Calculated properties

| Compound | Space group | System | Theory | Remark | Result |
|---|---|---|---|---|---|
| Pb2ZrTiO6 | R3m | interstitial Zn | DD-RSH-CAM | a lower state may be missing; this method missed its lab check on levels | 0–0 transition energy for hole capture starting from charge state +1 3.16 eV; Franck-Condon shift dFC for capture of a hole by a center of charge +1 1.01 eV; average phonon energy for hole capture in charge state +1 77 meV; crossing-point barrier for nonradiative multiphonon hole capture by the center in charge state +1 1.14 eV; Eem (radiative h⁺ capture, initial charge +1) 2.15 eV; PL band width W(300 K) for hole capture by the +1 state 0.69 eV |
| surface reaction Al(CH3)2Cl* + IrCl(CO)3* ⟶ Al(CH3)2Cl2* + Ir(CO)3* on the Al/Ir-terminated IrAl(110) slab | - | - | harmonic transition-state theory on optB88-vdW//rev-vdW-DF2 | the same calculation in rev-vdW-DF2 missed its lab check on barriers; only an estimate, as no saddle converged; further bonds break past the saddle | log10 of the forward rate constant in s⁻¹ at 200 °C, per site at unit coverages -1.4; log10 of the forward rate constant in s⁻¹ at 300 °C, per site at unit coverages 1.0; log10 of the forward rate constant in s⁻¹ at 400 °C, per site at unit coverages 2.7; common logarithm of the rate constant of the back reaction in s⁻¹ per site, at 300 °C and unit coverages 0.8 |
| the gas-phase dissociative electron attachment e⁻ + SnOBr2 → SnOBr⁻ + Br | - | - | PBE0-D3(BJ)//ωB97X-D3(BJ) | not checked against measurements | thermochemical threshold at 0 K -0.83 eV |
| WS2/MoS2/MoS2 heterotrilayer (top to bottom) with stacking order AbA CaC AbA | - | stacking written from the bottom layer up, anion sites capitalized, lattice mismatch fully accommodated by strain | r²SCAN+rVV10 | not checked against measurements | interlayer distance between the facing atomic planes of layers 1 and 2 from the bottom 3.104 angstrom; interlayer distance between the facing atomic planes of layers 2 and 3 from the bottom 3.123 angstrom |
| a-InGaZnO4 (cooling rate 270 K/ps) | - | Ga atom (bonded to 4 O at 1.80 to 1.86 Å), pristine, quenched model 3 | HSE06 on r²SCAN geometries | such values missed their lab check; a learned potential made the glass | ⁷¹Ga quadrupolar coupling constant C_Q 12.5 MHz |
| zinc blende Al0.75Sc0.25N with B on 8.33% of the cation sites | - | stress-free, one quasi-random Al32Sc12B4N48 cell | DFT (LDA) | the same calculation in HSE06 missed its lab check | calculated band gap (counting any defect levels) 2.03 eV |
| gas-phase silyl group transfer between NiCl2 and Si2H6 producing Ni(SiH3)Cl and SiH3Cl | - | - | CCSD(T)//ωB97X-D3(BJ) | not checked against measurements; a large T1 diagnostic | 298 K reaction enthalpy 46.4 kJ/mol |
| a-In-Ga-O (cation ratio In:Ga = 1:2) | - | O atom (bonded to 2 In and 2 Ga; 3.92 Å from the defect) at interstitial H (charge -1; as a hydroxyl; nearest metals Ga at 2.4 Å, In at 2.5 Å, In at 2.8 Å, Ga at 2.9 Å and Ga at 3.0 Å) | HSE06 on r²SCAN geometries | such values missed their lab check; a learned potential made the glass; it may ionize in a larger cell; metals trap two of the electrons, and in HSE06 such forms are almost never as stable as charge +1 | electric quadrupole coupling constant C_Q of the O-17 nucleus -3.02 MHz |
| gas-phase reaction HfCl3(NMe2) → HfHCl3 + MeN=CH2 | - | - | ωB97M(2)//PBE0-D3(BJ) | not checked against measurements | ΔH_298K for the reaction 234.5 kJ/mol |
| otherwise clean GaN(10-10) | - | reaction NH2* → NH* + H* (decomposition of an adsorbed fragment; the group's H moves to a surface N atom that is three or more bonds from its site, and its N atom bonds to a surface Ga atom that is two bonds from its site) at two bonded surface atoms (Ga-NH2 and N-H), 1.32 nm² cell | transition-state theory on ωB97M-V//r²SCAN+rVV10 | r2SCAN+rVV10 missed its lab check on barriers | log10 k_int (k_int in s⁻¹, from an intermediate) at 700 °C 4.7; log10 k_int (k_int in s⁻¹, from an intermediate) at 900 °C 6.1; log10 k_int (k_int in s⁻¹, from an intermediate) at 1100 °C 7.1 |
| reaction 1/2 [Cu(iPr-amd)]2(g) + 7/2 [Al(CH3)2Cl]2(g) + 7/2 H2(g) → CuAl2(s) + Al(iPr-amd)(CH3)2(g) + 4 Al(CH3)3(g) + 7 HCl(g) | - | iPr-amd: N,N'-diisopropylacetamidinate | RPBE//rev-vdW-DF2 | this method missed its lab check, putting depositions too far uphill | reaction energy without zero-point or thermal corrections 8.98 eV; ΔG_rxn (200 °C, each gas at 1 bar) 5.06 eV; ΔG_rxn (300 °C, each gas at 1 bar) 4.29 eV; ΔG_rxn (400 °C, each gas at 1 bar) 3.54 eV |
| monoclinic hafnium dioxide | - | nickel interstitial defect (Ni_i), defects of charge +2 at 1×10²⁰ cm⁻³, 300 K, single-mode relaxation time approximation, no scattering by free electrons or holes | r²SCAN + T-matrix and Boltzmann transport | this method missed its lab check on dopants that give free carriers; the defect's scattering is probably a little low; the host's anharmonic force constants fit less well than usual | ν at 50% cumulative κL 2.2 THz; phonon MFP Λ at κ_cum/κL = 50% 41 nm |
| 4H-carborundum | - | boron-oxygen pair (B_Si–O_C), most stable geometry for each charge state | DFT-r2SCAN | not checked against measurements | relaxation volume ΔV_rel of the +1 charge state, Fermi energy at the valence band edge -6.4 Å^3; relaxation volume for q = +1, EF at the CBM -6.1 Å^3; ∂E^f/∂ε_biax, (001) plane, tensile ε > 0, q = +1, EF = VBM 76 meV/%; minimum ∂E_form/∂ε over orientations, uniaxial tension along [100] with lateral relaxation, charge state +1, Fermi level at Ev -13 meV/%; formation energy change per unit tensile strain under [100] uniaxial stress, highest value over orientations, q = +1, EF at the valence band maximum 117 meV/% |
| the gas-phase dissociative electron attachment e⁻ + SiOI → SiI⁻ + O | - | - | ωB97M-V//ωB97X-D3(BJ) | not checked against measurements | thermochemical threshold at 0 K 4.20 eV |
| clean Ru(0001) | - | reaction Ta(NMe2)5 → Ta(NMe2)4* + NMe2* (Ta(NMe2)5 = pentakis(dimethylamido)tantalum), 1.01 nm² periodic slab model | rev-vdW-DF2//r²SCAN+rVV10 | r2SCAN+rVV10 missed its lab check on barriers; crowded by its periodic images | activation energy Ea referenced to the adsorbed state 0.08 eV; transition-state level, with the zero of energy at the separated reactants -1.60 eV |
| elementary step N2* → 2N* on Mo(110) in the presence of 5.3 CN* per nm² | - | periodic surface cell of 1.12 square nanometres | harmonic transition-state theory on r²SCAN+rVV10//rev-vdW-DF2 | the same calculation in rev-vdW-DF2 missed its lab check on clean surfaces' barriers; the layer rearranges into a higher form than its reference, and a lower one may exist | log10 of the forward rate constant in s⁻¹ at 200 °C 3.8; log10 of the forward rate constant in s⁻¹ at 300 °C 5.4; log10 of the forward rate constant in s⁻¹ at 400 °C 6.5; common logarithm of the rate constant of the back reaction in s⁻¹ per site, at 300 °C and unit coverages -12.5 |
| hydroxylated bixbyite In2O3(111), with 3.4 bridging OH per nm², after replacing 3.4 OH per nm² by Br | - | 1.78 nm² cell | r²SCAN+rVV10 | from a provisional projection | initial-state average ICOHP of the back bonds to O left unbroken, for surface In that gains 1 added Br neighbors -3.45 eV; back-bond strength as mean ICOHP after modification, intact In–O bonds of surface In bonded to 1 added Br -3.50 eV |
| orthorhombic Hf0.5Zr0.5O2(100) on amorphous SiO2 | - | Si atom (bonded to 3 O at 1.61 to 1.64 Å and 1 Si at 2.42 Å; 1.4 Å from the defect's centre; 4.1 Å into the amorphous SiO2 from the interface) at an O vacancy (charge 0; 3.3 Å into the amorphous SiO2 from the interface) in a stack | DFT-HSE06 | one small model of the interface; the alloy is an ordered stand-in | ground-state intrinsic atomic orbital charge q_IAO of Si 1.39 e |
| alpha-quartz silicon(IV) oxide | - | cerium substituting for silicon (Ce_Si) | DD-RSH-CAM | less sure for a partly filled d or f shell; the carriers may be the host's own; a charge may not be stable; the host's gap may be too wide; not checked against measurements | transition level ε(+1/0) measured from the VBM 2.93 eV; transition level ε(+1/0) measured down from the CBM 7.99 eV |
| MgO | Fm-3m | interstitial H | DFT-HSE06 | - | q_max (stable charge states) 1 e; lowest value of q among the stable charge states -1 e |
| gas-phase EI fragmentation BHBr2 + e⁻ → [BBr2]⁺ + H + 2e⁻ | - | - | PBE0-D3(BJ)//ωB97X-D3(BJ) | not checked against measurements | thermochemical threshold at 0 K 11.43 eV |
| trisilicon tetranitride | P6_3/m, hexagonal | β-Si3N4 structure, uniaxial compression along [2-1-10], all other stress components relaxed | DFT-r2SCAN | the structure may change to another form before the highest stress | strain energy at 18.5% compressive strain 333.9 meV per atom; strain energy at 19% compressive strain 350.5 meV per atom; strain energy at 20% compressive strain 384.2 meV per atom; strain energy at 22% compressive strain 455.4 meV per atom; strain energy at 24% compressive strain 531.3 meV per atom; strain energy at 25% compressive strain 571.0 meV per atom |
| titanium trialuminide | I4/mmm, tetragonal | O_i migration, at the highest-energy saddle point for 3D diffusion, O coordinated by 2 Al | DFT-r2SCAN | - | Bader charge on O -1.72 e; oxygen atomic volume V from Bader partitioning 11.9 Å^3 |
| the gas-phase protolysis IrCp(CO)2 + HCOOH → Ir(HCOO)(CO)2 + CpH | - | - | r²SCAN-D4//ωB97X-D3(BJ) | the same calculation in ωB97M-V missed its lab check on activation energies; part of the path wasn't followed, so the barrier may be higher | singlet TS enthalpy relative to isolated reactants (T = 298 K) 58.3 kJ/mol |
| dissociation of adsorbed NH into H and N adatoms on Si-terminated IrSi(011) (lattice constants b < a < c) | - | - | r²SCAN+rVV10//rev-vdW-DF2 | the same calculation in rev-vdW-DF2 missed its lab check | forward activation barrier from the adsorbed reactant 1.61 eV |
| thermal ALD of Ir on Ir(111) from Ir(C2H4)2(acac), then SiH(CH3)3 | - | doses: 10 Pa for 2 s then 100 Pa for 10 s, with 5 s purges, acac: acetylacetonate | a mean-field microkinetic model on optB88-vdW//rev-vdW-DF2 (worse than guessing on published processes) | this model missed its lab check; the model has no sink for the precursor's carbon, so any that stays limits growth; unlimited, CVD-like growth from an endless supply of gas, with solid C favoured | net Ir growth per cycle at 300 °C 0.22 atoms/nm²; net Ir growth per cycle at 400 °C 2.3 atoms/nm² |
| bare RuAl(110) | - | surface Ru atom (bonded to 6 Al and 4 Ru, and to F and Si of the adsorbate; level with the adsorbate-free surface's top heavy atom) beside intact adsorbed SiF4, coverage 1.00 per nm² | RPBE ΔSCF on r²SCAN+rVV10 geometries | its lab check passed, but had no case like this; partly dissociated, with a bond stretched by over 18%; its calibration, in a metal, may not carry over; at best metastable, as a reacted form is lower | ruthenium 3d5/2 electron binding energy below the Fermi level after calibration against a single experimental peak 278.60 eV |
| amorphous In-Ga-Zn-O (In:Ga:Zn = 2:1:1) | - | Ga atom (neighbours O at 1.84, 1.88, 1.88 and 1.93 Å; nearest metal In at 3.16 Å), pristine, quenched model 6 | r²SCAN ΔSCF | not checked against measurements; a learned potential made the glass | ΔBE(Ga 2p) relative to the Ga mean in the defect-free film 0.16 eV |
| e + TiF2(NH3) → NH3 + TiF2+ + 2e (dissociative ionization, gas phase) | - | - | CCSD(T)//ωB97X-D3(BJ) | not checked against measurements | thermochemical threshold at 0 K 9.13 eV |
| amorphous In-Ga-Zn-O (In:Ga:Zn = 1:2:1) | - | O atom (bonded to 1 In and 2 Ga; 2.69 Å from the defect) at an O vacancy (charge 0; the missing O was bonded to 1 In, 2 Ga and 1 Zn; nearest metals Ga at 1.6 Å, In at 1.6 Å, Zn at 1.9 Å, Ga at 3.2 Å and Ga at 3.2 Å) | DFT-r2SCAN | such values missed their lab check; a learned potential made the glass; includes a lasting rearrangement of the glass | electric quadrupole coupling constant C_Q of the O-17 nucleus 5.36 MHz; quadrupolar asymmetry parameter ηQ 0.01 |
| gaseous AlC6H16N in the saturated vapor over solid Al2(NiPr2)2H4 | - | molecular crystal, space group C2/c, 2 formula units per primitive cell | r²SCAN+rVV10//rev-vdW-DF2 | the same calculation in rev-vdW-DF2 missed its lab check on differences between like compounds; melting and decomposition are ignored; a very soft mode may overstate the entropy and pressure | mole fraction at the temperature giving a vapor pressure of 1 Torr 9.3e-05 |
| gaseous gallium tribromide (GaBr3) | - | Ga atom (bonded to 3 Br), free molecule | r²SCAN on r²SCAN+rVV10 geometries | - | ground-state Bader charge of Ga 1.33 e; net Bader charge of the core-ionized gallium atom, core-hole charge included 1.50 e |